We ran PBEsol+DMFT on NiTeSe (space group Pmn2_1) and found that its largest long-lived d-shell local moment in the paramagnetic state is 0.148 μB, its largest instantaneous d-shell magnetic moment is 1.038 μB and its quasiparticle mass renormalization is 1.333.
When Al3Mn4Si (space group P4/mmm) ((001) plane strained biaxially by +2.25%) is calculated with PBEsol+DMFT, the largest long-lived d-shell local moment in the paramagnetic state is 2.069 μB and the largest instantaneous d-shell magnetic moment is 2.623 μB.
When GaCo2Ti (space group Fm-3m) (+4.5% biaxial strain parallel to (001), zero out-of-plane strain) is calculated with PBEsol+DMFT, the largest long-lived d-shell local moment in the paramagnetic state is 0.446 μB, the largest instantaneous d-shell magnetic moment is 1.582 μB and the quasiparticle mass renormalization is 1.905.
When CV2 (space group P-3m1) (ε_[0001] = +2%, uniaxial) is calculated with PBEsol+DMFT, the largest long-lived d-shell local moment in the paramagnetic state is 0.073 μB, the largest instantaneous d-shell magnetic moment is 1.776 μB and the quasiparticle mass renormalization is 1.219.
We ran PBEsol+DMFT on Ni3IrY2 (space group R-3m) and found that its largest long-lived d-shell local moment in the paramagnetic state is 0.096 μB, its largest instantaneous d-shell magnetic moment is 1.034 μB and its quasiparticle mass renormalization is 1.327.
We ran PBEsol+DMFT on Pt5PdTa4 (space group Amm2) and found that its largest long-lived d-shell local moment in the paramagnetic state is 0.008 μB, its largest instantaneous d-shell magnetic moment is 0.801 μB and its quasiparticle mass renormalization is 1.004.
When CsCl-type CoSi (space group Pm-3m) (ε_[001] = +0.5%, uniaxial) is calculated with PBEsol+DMFT, the largest long-lived d-shell local moment in the paramagnetic state is 0.261 μB, the largest instantaneous d-shell magnetic moment is 1.312 μB and the quasiparticle mass renormalization is 1.456.
When CoB (space group Pnma) is calculated with PBEsol+DMFT, the largest long-lived d-shell local moment in the paramagnetic state is 0.093 μB, the largest instantaneous d-shell magnetic moment is 1.405 μB and the quasiparticle mass renormalization is 1.287.
We ran PBEsol+DMFT on cubic NbBaO3 (P = 15 GPa) and found that its largest long-lived d-shell local moment in the paramagnetic state is 0.148 μB, its largest instantaneous d-shell magnetic moment is 1.477 μB and its quasiparticle mass renormalization is 1.194.
When Mn2FeZn (space group P4/mmm) is calculated with PBEsol+DMFT, the largest long-lived d-shell local moment in the paramagnetic state is 2.534 μB and the largest instantaneous d-shell magnetic moment is 2.990 μB.
When NiZnScY (space group F-43m) is calculated with PBEsol+DMFT, the largest long-lived d-shell local moment in the paramagnetic state is 0.078 μB, the largest instantaneous d-shell magnetic moment is 1.025 μB and the quasiparticle mass renormalization is 1.128.
We ran PBEsol+DMFT on Rh5Zr (space group P2/m) and found that its largest long-lived d-shell local moment in the paramagnetic state is 0.131 μB, its largest instantaneous d-shell magnetic moment is 1.285 μB and its quasiparticle mass renormalization is 1.200.